First-principles data

Crystal  Space group  System  Theory  Result
AlIn5As6  P1  Ge replacing As (GeAs) (site 4 of 6), 1 in 12  r²SCAN  a-axis length 4.224 Å; b-axis length 7.457 Å; lattice parameter c 11.31 Å; mean distance between the dopant and its 4 nearest neighbours 2.584 Å; ΔV/V (per-atom volumes) 0.206 %
ordered Mg0.25Zn0.75O  Amm2  Ga replacing Zn (GaZn) (site 1 of 2), 1 in 12  GGA-PBE  a-axis length 3.286 Å; b-axis length 6.559 Å; lattice parameter c 9.218 Å; mean distance between the dopant and its 4 nearest neighbours 1.910 Å; ΔV/V (per-atom volumes) 0.729 %
Fe3Co2Ni  P-3m1  -  GGA-PBE  a-axis length 4.023 Å; lattice parameter c 4.939 Å; crystal density 8.252 g/cm³; avg. NN distance r_NN 2.457 Å; minimum interatomic distance 2.451 Å
2H-MoSe2  -  Re replacing Mo (ReMo), 1 in 8  r2SCAN+D3(BJ)  a-axis length 3.303 Å; lattice parameter c 12.94 Å; mean distance between the dopant and its 6 nearest neighbours 2.509 Å; ΔV/V (per-atom volumes) -0.430 %